* Ge(100)-(2×1) with two H atoms per dimer, one at each end, Mo atom (in Cl2MoO2; bonded to 2 O and 2 Cl, and to Ge of the surface) of reacted MoO2Cl2 (inserted into a surface Ge-Ge bond), adsorbate coverage of 0.78 per nm²: HSE06 ΔSCF on r2SCAN+rVV10 geometries (remark: not checked against measurements; other products may be lower; less sure, as electrons probably drifted into a level that the hole pulls down; less sure for a transition metal in a compound) core-level Mo 3d5/2 binding-energy shift (relative to Mo bonded to 2 O and 2 Cl in gaseous MoO2Cl2) -4.14 eV
* O vacancy near the interface of SiO₂ on a Si₀.₇₅Ge₀.₂₅(001) layer strained to the Si lattice, 0.9 Å into the Si0.75Ge0.25 from interface 1, total charge 0, reaction: among the atoms of Si-Si + NH3, a step that breaks N-H and forms Si-H: RPBE (remark: one path at one site in one model; not checked against measurements) reaction energy (final less initial state) -0.07 eV
* Si dangling bond bonded to three C atoms near the interface between nitrided SiO₂ and the polar faces of 4H-SiC, 0.7 Å into the 4H-SiC from interface 1, the Si face, (0001), of 4H-SiC against nitrided SiO2, total charge 0, reaction: Si• + NH3 → Si-NH2 + H: LC-ωPBE + transition-state theory with a kT/h prefactor (remark: one path at one site in one model; the bonds that change differ from those named; not checked against measurements) log10 of the zero-point-corrected reverse rate per second (at 125 °C) 5.9, log10 of the zero-point-corrected reverse rate per second (at 400 °C) 9.0
* NaCl-type GaN with 8.33% Mg and 8.33% Ge substitution on the cation sublattice, cell and ions relaxed to zero stress, single Ga₄₀Mg₄Ge₄N₄₈ SQS cell: r2SCAN+rVV10 (remark: not checked against measurements) lattice constant a 4.214 Å
* SiO₂ (amorphous, dried, strained and exposed Si, free OH: 1.4/nm²), C atom (in C2H6Al; bonded to 3 H and Al; one of 2 alike) of the adsorbed product of the step O-H* + AlMe3 → O-AlMe2* + CH4, adsorbate coverage of 0.69 per nm²: r2SCAN ΔSCF on r2SCAN+rVV10 geometries (remark: its lab check passed, but had no case like this; one small patch, and a learned potential made the glass; the surface is metastable, as it has a lower form; the product may have lower forms) core-level C 1s binding energy (from the vacuum level of the adsorbate-free surface, calibrated to one measured line) 288.67 eV
* Ti₂AlC (P6₃/mmc), diffusion of interstitial Cd: DFT-r2SCAN (remark: not checked against measurements) migration barrier (within the (001) plane) 0.19 eV, solution energy at the highest saddle (against bulk Cd) 1.74 eV
* baddeleyite (ZrO₂), Se-for-O substitution (Se_{O}), charge +1, spin 1/2, on the O site with 3 Zr at a mean 2.09 Å, about C1 symmetry, nucleus: O with 4 Zr at 2.18 to 2.28 Å, 2.85 Å from the atom with the most spin: DFT-HSE06 (remark: this charge is never the stable one) net p spin on the atom (in its PAW sphere) 0.044 electrons
* hydroxylated α-Al₂O₃(11̄02) with 4.1 μ1-OH and 4.1 bridging OH per nm², ordered monolayer of the aminosilane C22H49NSi (O-H* + R-SiMe2(NMe2) → O-SiMe2R* + HNMe2, R = octadecyl), Γ = 2.74 molecules nm⁻², 2/cell: rev-vdW-DF2 number of gauche bonds in the tails 0 per cell, mean number of bonds to the surface 1 per molecule, mean bond length from the molecule's Si to the surface's O 1.65 Å